DFT results

According to Boltzmann equation in PET-MAD, on a structure that the potential relaxed and DFT didn't, rhombohedral BaO7Pt3 (space group R-3) (temperature: 300) has an average isotopically pure lattice thermal conductivity at 300 K (BTE, machine-learning potential) of 7.77 W/(m·K), a ratio of coherences' conductivity κ_C to total lattice thermal conductivity at 300 K (Boltzmann equation, machine-learned force field) of 3.00 %, a relative weight of the four-phonon channel in the scattering of phonons that carry heat, from MLIP-based Boltzmann transport at 300 K of 6.0 % and a mean free path above which phonons carry half of the heat at 300 K (Boltzmann transport, machine-learned potential) of 56.4 nm.